rhombohedral SnSi7 (space group R3m), (0001) in-plane biaxial strain of -3% / DFT (r2SCAN) / perpendicular strain ε_⊥ along the (0001) normal 1.502 %
tetragonal Cd4SnS5 (space group I4/mmm) / PET-MAD-S 1.6 (machine-learned potential) / Hill shear modulus 32.47 GPa / isotropic Young's modulus in the Voigt–Reuss–Hill (VRH) scheme 84.48 GPa / single-crystal elastic constant C11 111.5 GPa / single-crystal elastic constant C12 53.17 GPa / single-crystal elastic constant C13 47.10 GPa / single-crystal elastic constant C33 118.9 GPa
Fr2MoAgI6 (space group Fm-3m) / DFT (PBEsol) / Poisson's ratio (Hill) 0.331 / aggregate compressional wave velocity V_P 2.517 km/s / shear sound speed (polycrystalline) 1.265 km/s / Debye temperature from elastic constants 125.6 K
orthorhombic Na2CuAs (space group Cmcm), [001] axis strained uniaxially by -2% / SevenNet-l3i5 (machine-learned potential) / lowest zone-center optical phonon frequency (negative if imaginary) 82.86 cm⁻¹
hexagonal Pt2B (space group P63/mmc) / PBEsol+SOC / average DOS within approximately ±0.2 eV of the Fermi level 0.575 states/eV per atom
monoclinic Y2Se3 (yttrium(III) selenide) (space group C2/c) / DFT (LDA) / E_f -1.92 eV/atom
ScPd2ZnGa2 (space group P-3m1) / PET-OMat-S (machine-learned potential) (remark: without LO-TO splitting) / highest optical phonon frequency at Γ 232 cm⁻¹
cubic Ca6SnO8 (space group Fm-3m), external pressure of 4.5 GPa / DFT (r2SCAN) / cell length a 9.428 Å / ρ 3.861 g cm⁻³ / average distance from each atom to its closest neighbor 2.236 Å / shortest center-to-vertex distance in the O coordination polyhedron 2.097 Å / distance from oxygen to the furthest atom in its first coordination sphere 2.357 Å / ΔV/V_0 -3.743 %